{"formula": "CsSiTe2", "sg": "P42/nmc", "xc": "r2SCAN", "E_form [eV per atom]": -0.7}
{"formula": "Na2TiS3 (sodium titanium sulfide)", "sg": "C2/m", "case": "V_S center", "xc": "the study of a defect in HSE06 (with r2SCAN+rVV10's lattice and size correction)", "depth of the deepest S vacancy level from the nearest band edge (HSE06) [eV]": 0.83}
{"formula": "Fe-Pd compound Fe2Pd5", "sg": "C2/c", "xc": "r2SCAN", "modulus of elasticity in shear [GPa]": 50, "modulus of elasticity [GPa]": 138}
{"formula": "LaMg2P2 (lanthanum magnesium phosphide)", "sg": "P-3m1", "xc": "r2SCAN", "bulk modulus B0 [GPa]": 73}
{"formula": "HfRuTe (hafnium ruthenium telluride)", "sg": "F-43m", "xc": "HSE06", "theoretical energy band gap [eV]": 0.8}
{"formula": "K-La-Y-Pt compound KLaYPt6", "sg": "P-3m1", "xc": "r2SCAN", "net magnetic moment μ [μ_B/atom]": 0.0}
{"formula": "Mg2Sb4SiBr8", "sg": "P3m1", "xc": "r2SCAN+rVV10", "density ρ [g/cm^3]": 4.12, "E_coh [eV per atom]": 3.03}
{"formula": "ZrCl2", "sg": "P-1", "xc": "r2SCAN+rVV10", "bulk modulus B0 [GPa]": 33}
{"formula": "K2La2AlNb2O10", "sg": "I4/mmm", "xc": "r2SCAN", "E_form [eV per atom]": -3.1}
{"formula": "Ti5W2O16 (titanium tungsten oxide)", "sg": "C2/m", "xc": "r2SCAN+rVV10", "modulus of elasticity in shear [GPa]": 60, "modulus of elasticity [GPa]": 153}
{"formula": "La-Ni-Ir compound LaNi2Ir3", "sg": "Amm2", "case": "(120) surface plane, spin-restricted", "xc": "r2SCAN", "workfunction [eV]": 4.3}
{"formula": "Li3SiS", "sg": "R-3m", "xc": "r2SCAN", "net magnetic moment μ [μ_B/atom]": 0.0}